With DFT (LDA), we obtain for intermetallic Mn5FeSn2 (#38) (remark: doubtful: it includes the strain energy of another functional's geometry) an energy of formation of 0.51 eV per atom.